DFT results

Q: What does r2SCAN+rVV10 shifted to the HSE06 gap give for monoclinic C<sub>12</sub>H<sub>16</sub>N<sub>2</sub> in P2<sub>1</sub>/c?
A: The index of refraction at 3° to the a-axis for a wavelength of 589 nm is 1.58, the refractive index n<sub>b</sub> at 589 nm is 1.59 and the RI at 589 nm (close to the ab-plane normal) is 1.71.

Task: estimate the r2SCAN+rVV10 result for orthorhombic CrBa<sub>2</sub>S<sub>4</sub> in Pnma.
Answer: energy above the hull (EAH) 25 meV/atom, cohesive energy E<sub>c</sub> 4.71 eV atom⁻¹ and ρ<sub>calc</sub> 4.14 g/cm³

Q: What does r2SCAN+U+rVV10 give for Mn3SnBr8 in R-3m?
A: The ⟨q<sub>Bader</sub>⟩(Mn) is 1.35 e, the ⟨q<sub>Bader</sub>⟩(Sn) is 1.18 e and the ⟨q<sub>Bader</sub>⟩(Br) is -0.66 e.

Q: What does HSE06 give for Sr2Ir3AuSb4 in P-4m2?
A: The calculated E<sub>gap</sub> is 0.00 eV.

Task: estimate the r2SCAN result for monoclinic ZnAu<sub>4</sub>Hf in C2/m.
Answer: shortest Au–Zn bond length 2.71 angstrom, d<sub>NN</sub>(Au–Au) 2.84 angstrom and shortest Hf–Au bond length 2.86 angstrom

Q: What does r2SCAN+rVV10 give for FrKPo2 in P-6m2?
A: The energy spacing of the two uppermost valence bands is 0.00 eV.

Q: What does r2SCAN give for tetragonal In<sub>3</sub>AgBa<sub>4</sub> in P4/mmm?
A: The V/N is 37.7 Å³ per atom.

Q: What does r2SCAN+rVV10 give for Nb3I7Cl in P3m1?
A: The net spin moment is 0.00 μB/atom.